DFT results

r²SCAN run on Sn (elemental tin) in I41/amd finished: N(EF) = 0.57 per eV per atom